Calculated properties

With hybrid DFT (HSE06), we obtain for Zr incorporated on the La sublattice in LaPd₇ (#225) (1 in every 4 substituted) an electronic density of states near the Fermi level (within about 0.4 eV) of 0.679 states/eV per atom. Calculations on Al incorporated on the Ga sublattice (10-fold site) in BaZn₂Ga₆ (#123) (1 in every 24 substituted) with r2SCAN+SOC (remark: doubtful) yield an electronic density of states near the Fermi level (within about 0.4 eV) of 0.317 states/eV per atom. Calculations on SrPd₂Au₄ (#139) with DFT-PBEsol yield an electronic density of states near the Fermi level (within about 0.4 eV) of 0.372 states/eV per atom. With DFT (LDA), we obtain for Au substituting for Ag in CaMgAgGa (F-43m) (1 in 8) an electronic density of states near the Fermi level (within about 0.4 eV) of 0.447 states/eV per atom. Calculations on Ge incorporated on the Ga sublattice in Co₃GaC (#221) (1 in every 7 substituted) with r2SCAN+SOC yield an electronic density of states near the Fermi level (within about 0.4 eV) of 0.740 states/eV per atom. Calculations on Ni incorporated on the Au sublattice in CaAu₂Al (#194) (6.25% Ni-doped) with hybrid DFT (HSE06) yield an electronic density of states near the Fermi level (within about 0.4 eV) of 0.321 states/eV per atom. Calculations on a neutral Zn monovacancy in PtZn₃ (#221) (supercell of 32 atoms) with vdW-DF2 yield an electronic density of states near the Fermi level (within about 0.4 eV) of 0.346 states/eV per atom. With DFT (r2SCAN), we obtain for Ag substituting for Pt (site 3 of 3) in TiVPt3Si5 (P3m1) (1 in 9) an electronic density of states near the Fermi level (within about 0.4 eV) of 0.533 states/eV per atom, a spin polarization P close to the Fermi level of 16.22 % and a maximum site-projected spin moment of 1.699 μB. With DFT (r2SCAN), we obtain for Cd substituting for Au in Y3Au2Al3 (P31m) (1 in 6) an electronic density of states near the Fermi level (within about 0.4 eV) of 0.639 states/eV per atom. With DFT (LDA), we obtain for Fe9Co2Pt (P4/mmm) an electronic density of states near the Fermi level (within about 0.4 eV) of 0.919 states/eV per atom, a spin polarization P close to the Fermi level of -24.20 % and a maximum site-projected spin moment of 2.635 μB. With DFT-PBEsol, we obtain for TiPd₇ (#12) (remark: doubtful: it relaxed to a cell whose proportions differ from the given one's by over 8%) an electronic density of states near the Fermi level (within about 0.4 eV) of 0.872 states/eV per atom. Calculations on Br incorporated on the Cu sublattice in LaCuO₃ (#167) (1 in every 8 substituted) with DFT (r2SCAN) yield an electronic density of states near the Fermi level (within about 0.4 eV) of 0.198 states/eV per atom. With r2SCAN+SOC, we obtain for a neutral C monovacancy (next to 6 Ti) in Ti₃MoC₄ (#166) (supercell of 32 atoms) an electronic density of states near the Fermi level (within about 0.4 eV) of 0.308 states/eV per atom. Calculations on Sr2Ni4Mg3Zn3 (Cmmm) with r2SCAN-L yield an electronic density of states near the Fermi level (within about 0.4 eV) of 0.521 states/eV per atom. Calculations on Au2In3Sb (P-4m2) with r2SCAN+SOC yield an electronic density of states near the Fermi level (within about 0.4 eV) of 0.346 states/eV per atom. Calculations on Zn incorporated on the Al sublattice in NbNi₂Al (#194) (1 in every 8 substituted) with DFT-PBEsol (remark: doubtful: the average over energy may be far from the value at the Fermi level itself, and can even change the other way) yield an electronic density of states near the Fermi level (within about 0.4 eV) of 0.584 states/eV per atom. With DFT-PBEsol, we obtain for SrZn₂GaPb (#42) an electronic density of states near the Fermi level (within about 0.4 eV) of 0.272 states/eV per atom. Calculations on Ba₂Ag₃ZnAl₄ (#115) with r2SCAN+SOC yield an electronic density of states near the Fermi level (within about 0.4 eV) of 0.583 states/eV per atom. With WC, we obtain for Ga substituting for B in Mg2CrRh5B2 (P4/mbm) (1 in 8) (remark: not the ground state) an electronic density of states near the Fermi level (within about 0.4 eV) of 0.553 states/eV per atom, a spin polarization P close to the Fermi level of 45.07 %, a net magnetic moment of the simulation cell (spin only) of 8.488 μB and a maximum site-projected spin moment of 2.329 μB. With AM05, we obtain for a substitutional vanadium impurity in Al (#139) (1 in every 36 substituted) an electronic density of states near the Fermi level (within about 0.4 eV) of 0.429 states/eV per atom. Calculations on 9R-BaRuO3 (R-3m) with WC yield an electronic density of states near the Fermi level (within about 0.4 eV) of 0.587 states/eV per atom. Calculations on a neutral La monovacancy (13-fold site) in La₃GeN (#12) (supercell of 30 atoms) with DFT (r2SCAN) yield an electronic density of states near the Fermi level (within about 0.4 eV) of 0.620 states/eV per atom. With hybrid DFT (HSE06), we obtain for S incorporated on the As sublattice (next to 1 Al and 3 Ga) in Ga₂AlN₂As (#156) (12.5% S-doped) an electronic density of states near the Fermi level (within about 0.4 eV) of 0.076 states/eV per atom. With WC, we obtain for Ni incorporated on the Au sublattice in A15 Ti₃Au (12.5% Ni-doped) an electronic density of states near the Fermi level (within about 0.4 eV) of 1.164 states/eV per atom. With DFT-PBEsol, we obtain for Bi incorporated on the Sb sublattice (site 5 of 5) in ordered GaAs₀.₃₇₅Sb₀.₆₂₅ (#1) (1 in every 10 substituted) an electronic density of states near the Fermi level (within about 0.4 eV) of 0.056 states/eV per atom. With HSEsol, we obtain for a neutral C vacancy (site 4 of 4) in HfTa5C6 (P4/mmm) (48-atom cell) an electronic density of states near the Fermi level (within about 0.4 eV) of 0.249 states/eV per atom. Calculations on Hf incorporated on the Zr sublattice (site 3 of 3) in ScZr₅Ru₄ (#123) (1 in every 20 substituted) with DFT-PBEsol yield an electronic density of states near the Fermi level (within about 0.4 eV) of 0.766 states/eV per atom. With optB88-vdW, we obtain for Nb substituting for W in TaWGeSi3 (P4mm) (1 in 4) an electronic density of states near the Fermi level (within about 0.4 eV) of 0.257 states/eV per atom. Calculations on Cl substituting for Se (site 4 of 5) in Mo4ReS5Se5 (P1) (1 in 10) with rVV10 (remark: doubtful: the cell isn't fully relaxed) yield an electronic density of states near the Fermi level (within about 0.4 eV) of 0.400 states/eV per atom, a net magnetic moment of the simulation cell (spin only) of 0.000 μB and a maximum site-projected spin moment of 0.000 μB. Calculations on a neutral C-on-N antisite (site 2 of 2) in Nb8CN3 (P-3m1) (48-atom cell) with hybrid DFT (HSE06) yield an electronic density of states near the Fermi level (within about 0.4 eV) of 0.348 states/eV per atom. With optPBE-vdW, we obtain for Hg incorporated on the Zn sublattice in Mg₂Zn₃Al (#166) (1 in every 12 substituted) an electronic density of states near the Fermi level (within about 0.4 eV) of 0.349 states/eV per atom. Calculations on Nb₅SnGe₂ (#69) with optB88-vdW yield an electronic density of states near the Fermi level (within about 0.4 eV) of 0.473 states/eV per atom.